DFT results

- Y_Zr–V_O pair at the 180° domain wall lying in the (010) plane of the polar o-phase (Pca2₁) of ZrO2, for a complex in the +1 charge state at (0, 0, 0) and (-0.25, -0.25, 0.25) of the nonpolar parent cell, one per 54 Å² of wall, 3-fold oxygen site, tetragonal distortion inverted, polar layers in registry, Pbca-like wall advancing as O moves through the cation plane: PBEsol on r2SCAN+rVV10 geometries (remark: not checked against measurements) activation energy for motion of an equal area of pristine domain wall 0.650 eV
- decomposition of chemisorbed or physisorbed Al(C2H5)F2 to surface-bound Al(C2H5)F and F on Al/Rh-terminated RhAl(110): harmonic transition-state theory on r2SCAN+rVV10//rev-vdW-DF2 (remark: the same calculation in rev-vdW-DF2 missed its lab check on barriers) log₁₀ of the forward rate constant kf (s⁻¹) at 200 °C 5.9, log₁₀ of the forward rate constant kf (s⁻¹) at 300 °C 7.2, log₁₀ of the forward rate constant kf (s⁻¹) at 400 °C 8.2, 300 °C reverse rate constant per site at unit coverages, log10(k/s⁻¹) 11.5, log10 of the reactive uptake coefficient per gas-surface collision at T = 300 °C 0.0
- InGaZnO4 in the amorphous state, H atom (neighbours Zn at 1.60 Å (which has 3 O), Zn at 1.86 Å (4 O); nearest O at 2.62 and 2.88 Å) at an O vacancy holding one H (charge -1; as H on metal; the missing O was bonded to 1 Ga and 3 Zn; nearest metals Zn at 1.8 Å, Zn at 1.9 Å, Zn at 2.0 Å, Ga at 3.0 Å and In at 3.3 Å): LAK on r2SCAN geometries (remark: such values missed their lab check, which had only other elements; a learned potential made the glass; it may ionize in a larger cell; metals trap two of the electrons, and in HSE06 such forms are almost never as stable as charge +1) ²H quadrupole coupling constant C_Q 0.052 MHz, η (EFG) 0.43
- amorphous SiO2 with a methylated surface, used as a model of SiOCH, having 2.8 Si-CH3 and 1.4 OH per square nanometer, reaction O-H* + Si(nPr)Cl3 → O-Si(nPr)Cl2* + HCl (Si(nPr)Cl3 = trichloro(propyl)silane), cell footprint 1.45 nm²: HSE06-D3(BJ)//r2SCAN+rVV10 (remark: r2SCAN+rVV10 missed its lab check on barriers; one patch of a glass that a learned potential made; the slab may have a lower form) energy barrier with respect to the adsorbed state 1.13 eV, saddle-point energy relative to the isolated reactants 0.33 eV
- a-InGaZnO (In:Ga:Zn = 3:1:1), O atom (neighbours Ga at 1.87 Å (which has 5 O), In at 2.13 Å (5 O), In at 2.16 Å (6 O), In at 2.51 Å (6 O)), non-defective cell, melt-quench realization 2, spectrum broadened by 1 eV, photon energies calibrated using the experimental ZnO peak: r2SCAN with half a core hole (remark: not checked against measurements; a learned potential made the glass) O K-edge XANES peak height (absolute cross section, peak 1 of 4) 1.08 Mb, peak absorption cross section at the oxygen K edge (2nd peak out of 4) 0.99 Mb, O K-edge XANES peak cross-section (peak 3 of 4) 0.95 Mb, O K-edge absorption cross section at the 4th of 4 peaks 0.42 Mb
- Cl_S–V_S complex with the vacancy across the layer in free-standing monolayer 2H-MoS2: DFT-HSE06 (remark: such sites, shapes and spins missed their lab check) total magnetic moment (spin only) in charge state -1 2 μ_B, nearest-neighbor Cl–Mo distance in charge state -1 2.42 Å, net atomic charge of Cl from Bader analysis, charge state -1 -0.57 e
- single Mo adatom on a pseudomorphic Ta monolayer on Mo(110): transition-state theory on PBEsol with r2SCAN+rVV10's prefactor (remark: not checked against measurements; the added element's arrangement is assumed) hopping rate per path in the easiest direction at 25 °C 8800 s⁻¹, hopping rate per path in the easiest direction at 100 °C 430000 s⁻¹, hopping rate per path in the easiest direction at 250 °C 3.7e+07 s⁻¹, hopping rate per path in the easiest direction at 400 °C 4.3e+08 s⁻¹
- a fault with a vector of about [0 -0.15 0.33], which began as the W-rich antiphase boundary on (0 0 1) with displacement vector 1/3[0 0 1] in C11b WSi2: r2SCAN + Landauer transport (remark: this method missed its lab check on pure metals' clean boundaries; it slid to another displacement vector as it relaxed; sensitive to the cell, as the crystal has few channels) RA product 7.73 fΩ m², mean electron reflectance 51.2 %, ballistic Landauer conductance per unit area 0.06625 ×10¹⁵ S/m²
- NH3 adsorbed on TiN(111) with O occupying all sites of the next N layer, intact molecule, surface coverage 1.08 nm^-2: RPBE (remark: not checked against measurements; the slab relaxes otherwise than in r2SCAN+rVV10; an idealized termination) binding energy to the surface (negative if bound) -0.47 eV
- BBr_ads → B_ads + Br_ads on the (110) surface of tungsten: harmonic transition-state theory on RPBE//rev-vdW-DF2 log₁₀ of the forward rate constant kf (s⁻¹) at 200 °C 7.7, log₁₀ of the forward rate constant kf (s⁻¹) at 300 °C 8.5, log₁₀ of the forward rate constant kf (s⁻¹) at 400 °C 9.0, 300 °C reverse rate constant per site at unit coverages, log10(k/s⁻¹) 4.5
- the aqueous cleavage of the Ge-O bond of Ge(OH)3-OSiH3 (a cluster model of SiGe's oxide) by water (helped by NH3), 3 further explicit waters, etchant at 1 mol/L, associative path: ωB97M-V/SMD//B3LYP-D4 (remark: this method missed its lab check) reactant complex (RC) electronic energy relative to infinitely separated reactants -54.7 kJ/mol, electronic energy of the first transition state (Ge–O bond formation with hydrogen transfer) with respect to the isolated reactants -40.1 kJ/mol, E_elec rel. to isolated reactants (INT, adduct) -78.9 kJ/mol, ΔE_elec of the Ge–O bond-breaking transition state TS2 vs. separated reactants -42.2 kJ/mol, ΔE_elec of the product complex vs. separated reactants -51.9 kJ/mol
- isolated neutral Sn–Ir atom pair, lowest-lying state found, measured from the free-atom dissociation limit: scalar-relativistic MP2 (remark: not checked against measurements; lacks spin-orbit coupling, which matters here) pair potential V(r) at r = 1.8 Å 4.285 eV, pair potential V(r) at r = 2 Å -1.461 eV, pair potential V(r) at r = 2.2 Å -3.577 eV
- RhMg2 (#139), single-crystalline, (111) top surface, in-plane current with I ⟂ [1-10], specularity parameter p = 0 at all surfaces: r2SCAN + a Boltzmann size-effect model (remark: not checked against measurements; its bulk resistivity comes from a calculation that missed its lab check) film resistivity ρ at t = 5 nm, T = 295 K 13.4 uOhm cm, film resistivity ρ at t = 10 nm, T = 295 K 9.30 uOhm cm, film resistivity ρ at t = 20 nm, T = 295 K 7.08 uOhm cm
- a-InGaZnO (In:Ga:Zn = 2:1:2), O atom (bonded to 2 In and 2 Zn; 3.37 Å from the defect) at interstitial H (charge -1; as H on metal; nearest metals Zn at 1.6 Å, Ga at 1.8 Å, In at 3.0 Å, Zn at 3.5 Å and In at 3.5 Å): HSE06 on r2SCAN geometries (remark: such values missed their lab check; a learned potential made the glass; usually not the lowest form at this charge; includes a lasting rearrangement of the glass) oxygen-17 quadrupolar coupling C_Q 2.01 MHz
- gaseous Co(CO)(NO), name: carbonyl(nitrosyl)cobalt: r2SCAN-D4//ωB97X-D3(BJ) (remark: not checked against measurements; not a one-electron transition, so may not be a spectrum's first strong band) vertical detachment energy of the anion 2.06 eV
- AlP (#216), As_Al at the ISF on the (111) plane, defect charge 0, its bulk site taken as zero: PBEsol on rescaled r2SCAN geometries (VASP) (remark: not checked against measurements) site energy ΔE in a hexagonal (h) stacking environment, 0.4 Å from the centre of the planar defect towards the cation-terminated face -0.147 eV, relative energy of the site in a hexagonally stacked layer 2.8 Å from the fault centre towards the anion-terminated face -0.032 eV
- clean (0001) surface of β-Si3N4, surface Si atom (bonded to 3 N, and to S of the adsorbate; 0.3 Å below the adsorbate-free surface's top heavy atom) beside reacted EtSH (split into C2H5S (on N and Si) and H (on Si)), adsorbate coverage of 0.67 per nm²: r2SCAN on r2SCAN+rVV10 geometries (remark: the surface is metastable, as it has a lower form; other products may be lower) ground-state Bader charge of Si 2.92 e, QTAIM charge of Si in the presence of the core hole, including the hole's charge 2.57 e
- EtOH adsorbed on Si(100)-(2×1), with one H on each dimer atom, intact molecule, surface coverage 0.85 nm^-2: rev-vdW-DF2//r2SCAN+rVV10 (remark: not checked against measurements) binding energy to the surface (negative if bound) -0.30 eV
- rutile SnO2 (#136), Al replacing Sn (Al(Sn)), charge 0, spin 1/2, about C2v symmetry, nucleus: Al with 6 O at 1.85 to 2.12 Å, part of the defect, 2.12 Å from the atom with the most spin: DD-PBE0 on HSE06 geometries aluminum-27 nuclear quadrupole coupling eQV_zz/h -3.32 MHz, spin density integrated over the atom's Voronoi cell -0.007 electrons
- amorphous HfO2 with 6.7 OH per 100 Å² of surface, (tert-butyl)phosphine adsorbed, cell footprint 1.19 nm²: r2SCAN+rVV10 (remark: not checked against measurements; one patch of a glass that a learned potential made) E_ads of the molecule (negative = bound) -1.01 eV
- a shorted capacitor of polar (Pca21) HfO2 (001) between O-ended RuO2(100) electrodes, 8 cation planes thick, rutile RuO2 strained to fit the film, abrupt single-domain model, polarization counted from cubic fluorite: r2SCAN+rVV10 (remark: not checked against measurements; an electrode reconstructed; sensitive to spin) through-thickness electric field in the film (positive along P, negative against it) -9.7 MV/cm
- monolayer WSe2 with an adsorbed Pt_5 cluster, lowest-energy geometry found, no chemical reaction with the support: rev-vdW-DF2 (remark: the same calculation in r2SCAN+rVV10 missed its lab check; a cluster changed between flat and heaped in this method; the flat form may be barely stable, or a saddle) per-atom dissociation energy of the supported cluster into isolated adatoms 1.12 eV, binding energy of one atom to the rest of the adsorbed cluster, relative to an isolated adatom (positive if bound) 1.37 eV, E_f/atom, referenced to the bulk metal 2.11 eV, energy to split into supported clusters of 3 and 2 atoms 2.85 eV
- unimolecular decomposition WH2F4⁻ → F⁻ + WH2F3 in vacuum: ωB97M-V//ωB97X-D3(BJ) (remark: not checked against measurements) dissociation energy (T = 0 K) 4.09 eV
- bare MgO(100), recoil ejection of Mg from the surface, kick along the outward normal to the Mg atom, which has 5 Mg-O bonds to the surface and lies 0.04 Å below the highest atom, 1.41 nm² cell at 0 K: DFT-r2SCAN mean length of its Mg-O bonds to the surface (before the kick) 2.10 Å, q_Bader of the kicked Mg (before the kick) 1.67 e, mean Bader charge ⟨q_O⟩ of its bonding partners before the recoil -1.67 e